Calculated properties

Q: What does r2SCAN+U give for Rb3Cu2F6 in I4/mmm?
A: The 4p orbital population per Rb atom (occupied states) is 6.0, the Rb 4p-band center vs. EF (occupied states) is -10.31 eV, the 3d orbital population per Cu atom (occupied states) is 9.5, the Cu 3d-band center vs. EF (occupied states) is -2.91 eV, the 2p orbital population per F atom (occupied states) is 5.8 and the F 2p-band center vs. EF (occupied states) is -4.63 eV.

Task: estimate the r2SCAN+rVV10 result for C28H26N2O4Ti in C2.
Answer: 2p orbital population per N atom (occupied states) 3.9, centre of gravity of the occupied N 2p states with respect to the top of the valence band -3.88 eV, 1s orbital population per H atom (occupied states) 0.7, centre of gravity of the occupied H 1s states with respect to the top of the valence band -5.95 eV, 3d orbital population per Ti atom (occupied states) 2.3 and centre of gravity of the occupied Ti 3d states with respect to the top of the valence band -2.73 eV